Computed values

When copper at a Σ13 (431)[-111] symmetrical tilt grain boundary in body-centered cubic molybdenum (substitutional at Mo site, 0.99 solute atoms/nm²) is calculated with r2SCAN, the closest Cu-Mo approach is 2.47 angstrom, the Bader charge on the copper solute is -0.59 e and the grain boundary expansion relative to the clean boundary, measured along the boundary normal is -0.05 angstrom. When an O atom (bonded to 1 In and 3 Zn; 3.00 Å from the defect) at an O vacancy holding one H (charge -1; as H on metal; the missing O was bonded to 1 In, 1 Ga and 2 Zn; nearest metals Zn at 1.6 Å, In at 1.6 Å, Zn at 2.1 Å, Zn at 2.4 Å and Ga at 2.9 Å) in amorphous 1:1:4 indium-gallium-zinc oxide is calculated with r2SCAN (remark: not checked against measurements; a learned potential made the glass; it may ionize in a larger cell; metals trap two of the electrons, and in HSE06 such forms are almost never as stable as charge +1; without the cell's charged background, about 0.2 eV higher per unit of positive charge; with the core hole its sign may differ), the initial-state O 1s core-level shift (CLS) from the mean O binding energy in the defect-free film is -0.29 eV and the defect-induced initial-state shift in the O 1s binding energy of the same atom is -0.19 eV. When Zr5Sn3 (P63/mcm) (r2SCAN structure) is calculated with LAK, the Sharvin conductance per unit area through the (0001) plane is 0.307 ×10¹⁵ S/m², the Sharvin conductance per unit area through the (10-10) plane is 0.206 ×10¹⁵ S/m², the Sharvin conductance per unit area through the (11-20) plane is 0.209 ×10¹⁵ S/m² and the Sharvin conductance per unit area through the (10-11) plane is 0.280 ×10¹⁵ S/m². We ran PBEsol on interstitial bromine (Br_i) diffusion in ordered Hf0.5Zr0.5O2 (No. 7) (an ordered alloy, path: the lowest for long-range travel along one line, charge +1) (remark: not checked against measurements) and found that its migration energy ΔE_m is 0.89 eV. We ran HISS on the fluorine-on-oxygen substitutional defect in amorphous indium-gallium-zinc oxide (In:Ga:Zn molar ratio of 1:2:1) (on a threefold-coordinated O site with Ga neighbors at 1.82, 1.85 and 2.09 Å in the pristine host) (remark: a learned potential made the glass; not checked against measurements; one site in one model; the ion has left its site, so it's more like an interstitial near a neutral vacancy) and found that its (+1/−1) defect level below the bottom of the conduction band is 0.04 eV. We ran DD-PBE0 on HSE06 geometries on Fe_i in Si (charge +1, spin 3/2, about C3v symmetry, nucleus: Si with 4 Si at 2.33 to 2.39 Å and 1 Fe at 2.47 Å, 2.47 Å from the atom with the most spin) (remark: the isotropic part lacks core polarization) and found that its Si-29 contact hyperfine constant is 4.31 MHz and its axial spin-dipolar term b of the ²⁹Si A-tensor (A∥ = a_iso + 2b) is 1.10 MHz. We ran ωB97M-V without VV10//ωB97X-D3(BJ) on gaseous CdMe (name: methylcadmium) (remark: not checked against measurements) and found that its static isotropic electronic polarizability α_iso is 10.1 Å3. We ran r²SCAN ΔSCF on a Ga atom (neighbours O at 1.88, 1.91, 1.97 and 2.35 Å; H at 1.54 Å; nearest metal Ga at 3.08 Å; 1.54 Å from the defect) at an O vacancy holding one H (charge -1; as H on metal; the missing O was bonded to 3 Ga; nearest metals Ga at 1.7 Å, Ga at 1.9 Å, Ga at 2.3 Å, Ga at 3.4 Å and Ga at 3.6 Å) in am-Ga2O3 (remark: not checked against measurements; a learned potential made the glass; metals trap two of the electrons, and in HSE06 such forms are almost never as stable as charge +1; without the cell's charged background, about 0.2 eV higher per unit of positive charge) and found that its Ga 2p XPS binding energy shift vs. the mean over Ga atoms in the defect-free film is -0.06 eV. We ran PBE0-D3(BJ) on the gas-phase reaction Pt(CH3)2(CO)2 → Pt(CO)2 + C2H6 (remark: not checked against measurements) and found that its ΔH_rxn at 298 K is -6.9 kJ mol⁻¹ and its entropy change of the reaction at 298 K and 1 bar is 131 J/(mol K). When a single gas-phase pair of neutral Si and Ga atoms (lowest-energy state found, zero impact parameter, as a function of c.m. collision energy) is calculated with scalar-relativistic ωB97M-V (remark: not checked against measurements), the minimum interatomic separation R_min in a collision at 1000 eV is 0.4728 angstrom and the minimum interatomic separation R_min in a collision at 3000 eV is 0.3151 angstrom. When an O atom (bonded to 4 In at 2.12 to 2.57 Å) in a-InZnO (In:Zn = 1:1) (quenched sample no. 2, free of defects) is calculated with r²SCAN with semicore states (remark: such values missed their lab check; a learned potential made the glass), the C_Q(¹⁷O) is 2.71 MHz. When In_Ru in the outermost atomic layer of Ru(0001) is calculated with BEEF-vdW on rescaled rev-vdW-DF2 geometries (remark: the same calculation in rev-vdW-DF2 missed its lab check on pure metals), the energy change on replacing one ruthenium atom with indium drawn from gaseous InH3 less 3/2 H2, the removed atom going to solid ruthenium is -3.33 eV and the E_segr from a like site at 4.2 Å depth to this site (negative if exothermic) is -2.34 eV. We ran B2GP-PLYP-D3(BJ)//ωB97X-D3(BJ) on the reaction WSF4(g) → WF4(g) + S(g) (remark: not checked against measurements) and found that its BDE at 0 K is 5.13 eV. When the reaction Rh(CH2CHCH2)3(g) + 3/4 CH3OH(g) → Rh(s) + 3 CH3CHCH2(g) + 3/4 CO(g) is calculated with r²SCAN+rVV10//rev-vdW-DF2 (remark: this method missed its lab check, putting depositions too far uphill), the ΔE_elec of reaction is -0.64 eV, the ΔG_rxn (200 °C, each gas at 1 bar) is -2.51 eV, the ΔG_rxn (300 °C, each gas at 1 bar) is -2.87 eV and the ΔG_rxn (400 °C, each gas at 1 bar) is -3.22 eV. We ran harmonic transition-state theory on RPBE//rev-vdW-DF2 on the reaction Mo((CH3)3CNH)(NH)* + H* → Mo(NH)* + (CH3)3CNH2* on Mo/N-terminated β-Mo2N(001) (remark: only an estimate, as no saddle converged) and found that its base-10 logarithm of the per-site forward rate constant in s⁻¹ at 200 °C and unit coverages is -12.7, its base-10 logarithm of the per-site forward rate constant in s⁻¹ at 300 °C and unit coverages is -8.2 and its base-10 logarithm of the per-site forward rate constant in s⁻¹ at 400 °C and unit coverages is -5.0. We ran r²SCAN+rVV10 on the ligand transfer F* + AlCl(CH3)2 → CH3* + AlFCl(CH3), which hands CH3 to a top Zr atom (originally bonded to 6 F; already with 2 CH3 in place of as many F) on β-ZrF4(100) (1.54 nm² cell) (remark: this method missed its lab check on barriers; a higher saddle may lie on the way; a lower path may exist; the barrier may be largely the molecule's release from another site; the ligand ends on another atom; the saddle may be that of another motion) and found that its effective activation energy E_a,eff (largest uphill climb from any state to a later one, desorption included) is 2.86 eV. We ran r2SCAN on the 24 Zn atoms in amorphous 5:1:3 indium-gallium-zinc oxide (quenched sample no. 3, free of defects) (remark: such values missed their lab check; a learned potential made the glass) and found that its mean absolute ⁶⁷Zn NQCC (C_Q) over all Zn nuclei is 19.5 MHz, its ⟨abs(C_Q)⟩ of ⁶⁷Zn over the 20 sites with 4 Zn–O bonds each is 20.4 MHz and its ⟨abs(C_Q)⟩ of ⁶⁷Zn over the 4 sites with 5 Zn–O bonds each is 15.2 MHz. When the aqueous cleavage of the Ge-F bond of [GeF5-F]²⁻ by water (helped by HF) (3 more waters included explicitly, 1 mol dm⁻³ etchant, proceeds dissociatively) is calculated with PBE0-D3(BJ)/SMD//B3LYP-D4 (remark: this method missed its lab check; continuum solvation is poor at so high a charge), the ΔG‡ at 25 °C (maximum rise in G from the reactants or any prior minimum) is 79.0 kJ mol⁻¹ and the per-bond log10 TST rate (rate in s⁻¹) for 1 M etchant at T = 25 °C is -1.0. We ran LAK on r²SCAN geometries on an O atom (bonded to 1 Ga and 3 Zn; 3.52 Å from the defect) at an O vacancy (charge +2; the missing O was bonded to 1 In, 1 Ga and 2 Zn; nearest metals Zn at 1.8 Å, In at 2.3 Å, Zn at 2.5 Å, Zn at 3.0 Å and Ga at 3.1 Å) in amorphous 1:1:2 indium-gallium-zinc oxide (remark: such values missed their lab check; a learned potential made the glass; includes a lasting rearrangement of the glass) and found that its C_Q(¹⁷O) is -2.55 MHz. When Mo(CH3C(CH2)(CH3)N) adsorbed on Si-terminated tetragonal MoSi2(112) is calculated with optB88-vdW//rev-vdW-DF2 (remark: the same calculation in rev-vdW-DF2 missed its lab check), the formation energy relative to Mo(s), CH4(g), NH3(g) and H2(g) is 2.46 eV. When the gas-phase reaction SbH2(OEt) → SbH2 + OEt is calculated with ωB97M-V//PBE0-D3(BJ) (remark: not checked against measurements), the reaction enthalpy for bond cleavage at 298 K is 263.6 kJ mol⁻¹, the reaction Gibbs energy, Δ_rG, at T = 298 K and p = 1 bar is 211 kJ mol⁻¹, the reaction Gibbs energy, Δ_rG, at T = 500 K and p = 1 bar is 175 kJ mol⁻¹ and the reaction Gibbs energy, Δ_rG, at T = 700 K and p = 1 bar is 139 kJ mol⁻¹. We ran LDA on h-BN-like AlN with 41.7% In substitution on the cation sublattice, layers constrained to be planar (no applied stress, one SQS realization with cell contents Al28In20N48) (remark: not checked against measurements) and found that its unit-cell dimension a is 3.443 angstrom and its cell length c is 4.522 angstrom. When the gas-phase dissociative ionization e⁻ + Co(allyl)(CO) → Co(allyl)⁺ + CO + 2 e⁻ is calculated with B2GP-PLYP-D3(BJ)//ωB97X-D3(BJ) (remark: not checked against measurements), the 0 K thermochemical limit for the reaction is 8.80 eV. When the reaction Ti(CH3CH(CH3)O)2(NH2)* → Ti(CH3CH(CH3)OH)(CH3CH(CH3)O)(NH)* on N/Ti-terminated TiN(100) is calculated with optB88-vdW//rev-vdW-DF2 (remark: the same calculation in rev-vdW-DF2 missed its lab check), the activation energy from the adsorbed reactant is 1.81 eV.